Calculated properties

- orthorhombic vanadium(III) phosphate (space group No. 62): r²SCAN+U avg. Bader vol. (V) 8.3 Å^3, avg. Bader vol. (P) 2.7 Å^3, avg. Bader vol. (O) 13.7 Å^3
- orthorhombic Ba2UN3 (space group No. 67): r²SCAN avg. Bader vol. (Ba) 26.7 Å^3, avg. Bader vol. (U) 22.6 Å^3, avg. Bader vol. (N) 17.3 Å^3
- tetragonal Ni3PdAl4 (space group No. 123): r²SCAN avg. Bader vol. (Ni) 17.5 Å^3, avg. Bader vol. (Pd) 22.2 Å^3, avg. Bader vol. (Al) 6.1 Å^3
- orthorhombic Y4GaSi3 (space group No. 25): r²SCAN avg. Bader vol. (Y) 17.1 Å^3, avg. Bader vol. (Ga) 26.6 Å^3, avg. Bader vol. (Si) 27.7 Å^3
- K2HfSi3O9 (space group P63/m): r²SCAN avg. Bader vol. (K) 20.6 Å^3, avg. Bader vol. (Hf) 9.8 Å^3, avg. Bader vol. (Si) 2.8 Å^3, avg. Bader vol. (O) 16.8 Å^3
- tetragonal Sc4HfIr5 (space group No. 123): r²SCAN avg. Bader vol. (Sc) 9.6 Å^3, avg. Bader vol. (Hf) 11.9 Å^3, avg. Bader vol. (Ir) 23.6 Å^3
- tetragonal ZrRuPt2 (space group No. 123): r²SCAN avg. Bader vol. (Zr) 11.5 Å^3, avg. Bader vol. (Ru) 15.7 Å^3, avg. Bader vol. (Pt) 18.0 Å^3
- orthorhombic TiW (space group No. 59): r²SCAN avg. Bader vol. (Ti) 11.2 Å^3, avg. Bader vol. (W) 21.2 Å^3
- Pd2Pt2Zn (space group Immm): r²SCAN avg. Bader vol. (Pd) 14.5 Å^3, avg. Bader vol. (Pt) 17.3 Å^3, avg. Bader vol. (Zn) 10.3 Å^3
- hexagonal Hf4TlInC2 (space group No. 187): r²SCAN avg. Bader vol. (Hf) 14.2 Å^3, avg. Bader vol. (Tl) 28.4 Å^3, avg. Bader vol. (In) 27.7 Å^3, avg. Bader vol. (C) 14.3 Å^3
- trigonal CsErNb6Br18 (space group No. 163): r²SCAN+rVV10 avg. Bader vol. (Cs) 41.6 Å^3, avg. Bader vol. (Er) 15.5 Å^3, avg. Bader vol. (Nb) 14.7 Å^3, avg. Bader vol. (Br) 32.4 Å^3
- monoclinic CsTbP4O12 (space group No. 4): r²SCAN avg. Bader vol. (Cs) 36.5 Å^3, avg. Bader vol. (Tb) 13.6 Å^3, avg. Bader vol. (P) 2.9 Å^3, avg. Bader vol. (O) 16.4 Å^3
- Ag2PdF8 (space group P21/c): r²SCAN avg. Bader vol. (Ag) 15.0 Å^3, avg. Bader vol. (Pd) 10.4 Å^3, avg. Bader vol. (F) 12.5 Å^3
- tetragonal YAu4Zn2 (space group No. 139): r²SCAN avg. Bader vol. (Y) 14.7 Å^3, avg. Bader vol. (Au) 21.7 Å^3, avg. Bader vol. (Zn) 12.4 Å^3
- Ti6NiGa2 (space group P-62m): r²SCAN avg. Bader vol. (Ti) 12.9 Å^3, avg. Bader vol. (Ni) 20.6 Å^3, avg. Bader vol. (Ga) 22.9 Å^3
- tetragonal La2Pd4InGa3 (space group No. 115): r²SCAN avg. Bader vol. (La) 22.4 Å^3, avg. Bader vol. (Pd) 22.3 Å^3, avg. Bader vol. (In) 20.1 Å^3, avg. Bader vol. (Ga) 16.6 Å^3
- monoclinic PtC10N2H10Cl4 (space group No. 12): r²SCAN+rVV10 avg. Bader vol. (N) 12.8 Å^3, avg. Bader vol. (H) 4.8 Å^3, avg. Bader vol. (Pt) 20.6 Å^3, avg. Bader vol. (C) 9.6 Å^3, avg. Bader vol. (Cl) 29.0 Å^3
- hexagonal Ta2SnB (space group No. 194): r²SCAN avg. Bader vol. (Ta) 14.5 Å^3, avg. Bader vol. (Sn) 23.5 Å^3, avg. Bader vol. (B) 12.1 Å^3
- Ba2Ag3Ga4Sn (space group P-4m2): r²SCAN avg. Bader vol. (Ba) 26.8 Å^3, avg. Bader vol. (Ag) 24.3 Å^3, avg. Bader vol. (Ga) 21.3 Å^3, avg. Bader vol. (Sn) 27.9 Å^3
- tetragonal La2CuCdAs2O2 (space group No. 115): r²SCAN avg. Bader vol. (La) 20.0 Å^3, avg. Bader vol. (Cu) 15.3 Å^3, avg. Bader vol. (Cd) 18.5 Å^3, avg. Bader vol. (As) 28.1 Å^3, avg. Bader vol. (O) 13.4 Å^3
- triclinic Ca2FeAl2HSi4BO16 (space group No. 2): r²SCAN+U avg. Bader vol. (O) 14.3 Å^3
- monoclinic La2Nb3Si4 (space group No. 14): r²SCAN avg. Bader vol. (La) 20.7 Å^3, avg. Bader vol. (Nb) 17.0 Å^3, avg. Bader vol. (Si) 20.9 Å^3
- tetragonal LaCu2GeP (space group No. 129): r²SCAN avg. Bader vol. (La) 20.6 Å^3, avg. Bader vol. (Cu) 13.3 Å^3, avg. Bader vol. (Ge) 18.7 Å^3, avg. Bader vol. (P) 20.1 Å^3
- monoclinic Mg16Al12Ge (space group No. 8): r²SCAN avg. Bader vol. (Mg) 8.1 Å^3, avg. Bader vol. (Al) 33.5 Å^3, avg. Bader vol. (Ge) 35.7 Å^3
- orthorhombic Y5CoTe2 (space group No. 62): r²SCAN+rVV10 avg. Bader vol. (Y) 19.8 Å^3, avg. Bader vol. (Co) 33.4 Å^3, avg. Bader vol. (Te) 39.2 Å^3
- RbCl (space group Pm-3m): r²SCAN+rVV10 avg. Bader vol. (Rb) 26.0 Å^3, avg. Bader vol. (Cl) 32.7 Å^3
- HfFe4Sn (space group F-43m): r²SCAN avg. Bader vol. (Hf) 14.2 Å^3, avg. Bader vol. (Fe) 13.4 Å^3, avg. Bader vol. (Sn) 20.2 Å^3
- CH3Cl3Sn (space group Pnma): r²SCAN+rVV10 avg. Bader vol. (Sn) 16.5 Å^3, avg. Bader vol. (C) 13.5 Å^3, avg. Bader vol. (H) 6.4 Å^3, avg. Bader vol. (Cl) 33.0 Å^3
- orthorhombic EuY3 (space group No. 44): r²SCAN avg. Bader vol. (Eu) 29.5 Å^3, avg. Bader vol. (Y) 36.5 Å^3
- orthorhombic Cs3OsH7 (space group No. 42): r²SCAN avg. Bader vol. (Cs) 36.5 Å^3, avg. Bader vol. (Os) 19.5 Å^3, avg. Bader vol. (H) 9.5 Å^3
- rhombohedral CaY2Au4In (space group No. 166): r²SCAN avg. Bader vol. (Ca) 12.6 Å^3, avg. Bader vol. (Y) 15.2 Å^3, avg. Bader vol. (Au) 28.0 Å^3, avg. Bader vol. (In) 21.0 Å^3
- tetragonal LaScSi (space group No. 139): r²SCAN avg. Bader vol. (La) 26.7 Å^3, avg. Bader vol. (Sc) 16.1 Å^3, avg. Bader vol. (Si) 34.3 Å^3